First-principles data

Ti<sub>4</sub>CoNiCu<sub>2</sub> (space group No. 11), superlattice with 2/2 periodicity | PET-OMat-S (machine-learned potential) | bulk modulus B: 137 GPa
MnCoAs2P2 (space group P2/m), 1 + 1 superlattice | SevenNet-0 (machine-learned potential) | bulk modulus B: 167 GPa
Hg2Zn2TeSSe2 (space group P3m1), 3 + 3 superlattice | SevenNet-l3i5 (machine-learned potential) | bulk modulus B: 45 GPa
ZrTiSe<sub>2</sub>S<sub>2</sub> (space group No. 164), superlattice with 2/2 periodicity | PBE+D3(BJ) | bulk modulus B: 39 GPa
SnGeS2Se2 (space group P3m1), 1 + 1 superlattice | PBEsol+D3(BJ) | bulk modulus B: 48 GPa
ZrTaMo (space group No. 67), superlattice with 2/2 periodicity | EAM (force field) (remark: doubtful: it relaxed to a cell whose proportions differ from the given one's by over 8%) | bulk modulus B: 174 GPa
FePdPt<sub>2</sub> (space group No. 123) | MACE-MPA-0 (machine-learned potential) | bulk modulus B: 219 GPa
MnCoPt3Ni3 (space group Pmm2), 1 + 1 superlattice | PET-OMat-S (machine-learned potential) | bulk modulus B: 173 GPa
Ga2SbAs (space group P-4m2), 2 + 2 superlattice | DFT-PBE (remark: doubtful: the k-mesh, or the interpolation on it, may be too coarse) | bulk modulus B: 52 GPa
RbAu<sub>3</sub>PBr (space group No. 156) | DFT-PBEsol | bulk modulus B: 16 GPa